{"formula": "Rb₂NaZrOF₅", "sg": "No. 107", "case": "neutral sodium antisite on the rubidium site (Na_Rb), pure-element reservoirs, 30-atom supercell", "xc": "GGA-PBEsol", "defect formation enthalpy ΔH_f [eV]": 0.56}
{"formula": "Ca₂MgZn₃", "sg": "No. 194", "case": "neutral zinc antisite on the calcium site (Zn_Ca), pure-element reservoirs, 36-atom supercell", "xc": "SOGGA11", "remark": "doubtful: it includes the strain energy of another functional's geometry", "defect formation enthalpy ΔH_f [eV]": 0.23}
{"formula": "Ga6AsSb5", "sg": "R3", "case": "neutral Ga vacancy (site 2 of 4), 24-atom cell, from the pure elements", "xc": "r2SCAN+SOC", "remark": "doubtful: it includes the strain energy of another functional's geometry", "defect formation enthalpy ΔH_f [eV]": 2.20}
{"formula": "Ta5Mo3", "sg": "Pmm2", "case": "neutral Mo vacancy (next to 4 Mo and 4 Ta), 32-atom cell, Mo-rich", "xc": "MS-PBEl", "remark": "doubtful: it includes the strain energy of another functional's geometry", "defect formation enthalpy ΔH_f [eV]": 3.89}
{"formula": "Mn₅Al", "sg": "No. 65", "case": "neutral manganese vacancy (V_Mn) (site 1 of 3), 36-atom supercell, Mn-rich conditions", "xc": "GGA-PBEsol", "defect formation enthalpy ΔH_f [eV]": 1.82}
{"formula": "PdSnTe₄", "sg": "No. 10", "case": "neutral tin antisite on the tellurium site (Sn_Te) (7-fold site), pure-element reservoirs, 24-atom supercell", "xc": "MS0", "remark": "doubtful: it includes the strain energy of another functional's geometry", "defect formation enthalpy ΔH_f [eV]": -0.06}
{"formula": "ZrPdSn", "sg": "P63/mmc", "case": "neutral Pd vacancy, 36-atom cell, from the pure elements", "xc": "r2SCAN+SOC", "defect formation enthalpy ΔH_f [eV]": 1.44}
{"formula": "MgHg3Te4", "sg": "Pmn21", "case": "neutral Te vacancy (site 3 of 3), 32-atom cell, from the pure elements", "xc": "PET-OMat-S (machine-learned potential)", "defect formation enthalpy ΔH_f [eV]": 1.29}
{"formula": "RbBeCl₃", "sg": "No. 12", "case": "neutral chlorine vacancy (V_Cl) (4-fold site), pure-element reservoirs, 30-atom supercell", "xc": "r2SCAN+D3(BJ)", "remark": "doubtful: it includes the strain energy of another functional's geometry", "defect formation enthalpy ΔH_f [eV]": 4.91}
{"formula": "Sc₆SbAs₃S₂", "sg": "No. 2", "case": "neutral nitrogen at an interstitial site (Nᵢ), pure-element reservoirs, 36-atom supercell", "xc": "rev-vdW-DF2", "remark": "doubtful: it includes the strain energy of another functional's geometry", "defect formation enthalpy ΔH_f [eV]": 0.41}
{"formula": "In₇GaP₇As", "sg": "No. 6", "case": "neutral indium vacancy (V_In) (site 6 of 7), pure-element reservoirs, 32-atom supercell", "xc": "GGA-PBEsol", "defect formation enthalpy ΔH_f [eV]": 4.05}
{"formula": "Sr₂Pt₄AlSi₃", "sg": "No. 115", "case": "neutral platinum vacancy (V_Pt) (site 1 of 3), pure-element reservoirs, 30-atom supercell", "xc": "mBEEF", "remark": "doubtful: it includes the strain energy of another functional's geometry", "defect formation enthalpy ΔH_f [eV]": 2.05}
{"formula": "Pt2GeSn", "sg": "Pmmn", "case": "neutral Pt-on-Sn antisite, 32-atom cell, from the pure elements", "xc": "HSE", "remark": "doubtful: it includes the strain energy of another functional's geometry", "defect formation enthalpy ΔH_f [eV]": 1.53}
{"formula": "Ga₂AlN₂P", "sg": "No. 44", "case": "neutral aluminum vacancy (V_Al), pure-element reservoirs, 30-atom supercell", "xc": "r²SCAN", "defect formation enthalpy ΔH_f [eV]": 3.83}
{"formula": "Al", "sg": "No. 225", "case": "neutral oxygen at an interstitial site (Oᵢ), pure-element reservoirs, 27-atom supercell", "xc": "GGA-PBEsol", "remark": "doubtful", "defect formation enthalpy ΔH_f [eV]": -3.65}
{"formula": "Ti₃CS", "sg": "No. 63", "case": "neutral oxygen at an interstitial site (Oᵢ), pure-element reservoirs, 30-atom supercell", "xc": "HSE", "remark": "doubtful: it includes the strain energy of another functional's geometry", "defect formation enthalpy ΔH_f [eV]": -3.05}
{"formula": "LaAgSeTe", "sg": "No. 14", "case": "neutral selenium antisite on the tellurium site (Se_Te), pure-element reservoirs, 32-atom supercell", "xc": "HSE", "defect formation enthalpy ΔH_f [eV]": -0.26}
{"formula": "Pt₈Sb", "sg": "No. 139", "case": "neutral antimony antisite on the platinum site (Sb_Pt) (next to 11 Pt and 1 Sb), 27-atom supercell, Sb-rich conditions", "xc": "optB88-vdW", "remark": "doubtful: it includes the strain energy of another functional's geometry", "defect formation enthalpy ΔH_f [eV]": 0.85}
{"formula": "Hf₃S₄Te₂", "sg": "No. 164", "case": "neutral hydrogen at an interstitial site (Hᵢ), pure-element reservoirs, 36-atom supercell", "xc": "DFT-LDA", "remark": "doubtful: it includes the strain energy of another functional's geometry", "defect formation enthalpy ΔH_f [eV]": 0.52}
{"formula": "RbCu₂Br₃", "sg": "No. 63", "case": "neutral bromine vacancy (V_Br) (5-fold site), pure-element reservoirs, 24-atom supercell", "xc": "r²SCAN", "defect formation enthalpy ΔH_f [eV]": 3.58}
{"formula": "ScGeSb₃Te₇", "sg": "No. 156", "case": "neutral germanium antisite on the tellurium site (Ge_Te) (site 2 of 7), pure-element reservoirs, 36-atom supercell", "xc": "r2SCAN+rVV10", "defect formation enthalpy ΔH_f [eV]": 1.54}
{"formula": "Ca₃AuIn₃Ge₂", "sg": "No. 157", "case": "neutral indium vacancy (V_In), pure-element reservoirs, 27-atom supercell", "xc": "GGA-PBEsol", "defect formation enthalpy ΔH_f [eV]": 1.19}
{"formula": "LaRh₂GaGe", "sg": "No. 107", "case": "neutral lanthanum vacancy (V_La), pure-element reservoirs, 25-atom supercell", "xc": "PET-OMat-S (machine-learned potential)", "defect formation enthalpy ΔH_f [eV]": 3.64}
{"formula": "Y₄Ag₃Ga", "sg": "No. 166", "case": "neutral silver vacancy (V_Ag) (site 1 of 2), pure-element reservoirs, 32-atom supercell", "xc": "GGA-PBEsol", "defect formation enthalpy ΔH_f [eV]": 1.46}